DFT results

Compound	Symmetry	System	Method	Remark	Result
2H-WSe2	P63/mmc	+3% uniaxial strain along [11-20], other dimensions held	r2SCAN+D3(BJ)	-	energy relative to the unstrained cell 10.70 meV/atom; uniaxial stress, positive in tension 5.437 GPa
Mn₂La₂O₃S₂	I4/mmm	-	hybrid DFT (HSE06)	not the ground state	formation energy -2.49 eV per atom
SnZnTeO₆	P312	-	DFT-PBEsol	without LO-TO splitting	highest zone-center phonon frequency 644 cm⁻¹
CuFeBa₄O₆	C2/m	-	sX-LDA	doubtful	theoretical band gap 0.00 eV